DFT results

a tetragonal P4mm PbTiO3(001) slab between two TiN(001) contacts held at the same potential (16 cation planes thick, ending in TiO2 below and PbO above, rock-salt TiN strained to fit the film, abrupt single-domain model, polarized away from the top interface, at the interface that the polarization points away from) was studied in r2SCAN+rVV10 (remark: not checked against measurements; the electrode is strained by up to 8.1%), where its areal density of O(film)–Ti(electrode) contacts equals 6.6 per nm², its shortest O(film)–Ti(electrode) distance equals 1.77 Å, its mean interfacial bond length between film O and electrode Ti equals 1.77 Å, its areal density of Pb(film)–Ti(electrode) contacts equals 33.2 per nm², its shortest Pb(film)–Ti(electrode) distance equals 3.28 Å and its mean interfacial bond length between film Pb and electrode Ti equals 3.56 Å.
Within r2SCAN+rVV10, a gain peak (mostly the O-H stretch of weakly hydrogen-bonded OH bonded to Si; the higher in wavenumber of 2 such) in the infrared difference spectrum (after less before, reacting groups only, field normal to the surface, 20 cm-1 line width) of the step O-H* + HfCl4 → O-HfCl3* + HCl on amorphous SiO2 with 4.1 OH per nm² (1.5 nm² cell) (remark: not checked against measurements; one small patch, and a learned potential made the glass; the product may have lower forms) is found to have an IR intensity increase ΔI per cell, as one line of the same peak height of 110 km/mol.
RhCl3 + N2O → RhOCl3 + N2 (O transfer, gas phase) was studied in CCSD(T)//ωB97X-D3(BJ) (remark: the same calculation in ωB97M-V missed its lab check on transition metals' reaction enthalpies; a ground state's spin is unsure), where its ΔrH(298 K) equals -155.5 kJ mol⁻¹.
Within r2SCAN, scandium replacing gallium at the intrinsic stacking fault on the (111) plane in GaSb in F-43m (defect charge of 0) is found to have a Bader charge on Sc at the site closest to the fault plane of 1.58 e, a d_min(Sc–X) at the site nearest the fault plane, X = any neighboring atom of 2.81 Å, a Bader charge on Sc in the bulk-like region far from the fault of 1.58 e, a shortest bond length of Sc in the bulk-like region away from the fault of 2.805 Å and a V_rel (far from the fault) of 15.4 Å3.
MoO2Cl2 adsorbed on a full inhibitor layer of 1,2,4-triazole (bound by triazole + NH2* → C2H2N3* + NH3; 3.4 per nm²) on amorphous Si3N4 with 4.3 NH2 and 4.3 NH per 100 Å² of surface (A = 1.16 nm², P = 10 Pa) was studied in transition-state theory on ωB97M-V//r2SCAN+rVV10 (remark: not checked against measurements; one patch of a glass that a learned potential made; the slab has a lower form; with estimated vibrations), where its lg θeq for molecular adsorption at 400 °C, with no reactions considered equals -3.9.
adsorbed Mo(CO)2(NO) on Mo(110) was studied in rev-vdW-DF2 (remark: some starts fell apart, so it may be short-lived), where its Mo–O bond length in the adsorbate equals 2.08 Å, its Mo–N bond length in the adsorbate equals 2.12 Å and its N–O bond length in the adsorbate equals 1.45 Å.
A Mg atom (bonded to 7 C, and to 2 N of the surface) of intact adsorbed MgCp2 on Si(100)-(2×1) with one NH2 and one H coadsorbed on each dimer in a non-alternating arrangement along the row (adsorption density 0.85 nm⁻²) was studied in HSE06 ΔSCF on r2SCAN+rVV10 geometries (remark: its lab check passed, but had no case like this; partly dissociated, with a bond stretched by over 18%; its calibration, in a metal, may not carry over), where its Mg 2p3/2 binding energy (referenced to the vacuum level of the adsorbate-free surface, calibrated to one measured line) equals 54.45 eV.
An O atom (bonded to 1 In and 2 Zn; 1.82 Å from the defect) at interstitial H (charge -1; as a hydroxyl; nearest metals Zn at 2.5 Å, In at 2.6 Å, In at 2.6 Å, Zn at 2.9 Å and Ga at 3.0 Å) in amorphous phase of In-Ga-Zn-O with 2:2:1 cation stoichiometry was studied in HSE06 on r2SCAN geometries (remark: such values missed their lab check; a learned potential made the glass; metals trap two of the electrons, and in HSE06 such forms are almost never as stable as charge +1; includes a lasting rearrangement of the glass), where its ¹⁷O quadrupolar coupling constant C_Q equals 4.35 MHz.